Simulation summary

Compound; Space group; Method; Calculated energy band gap [eV]
ScInSi2O7; C2; HSEsol; 5.36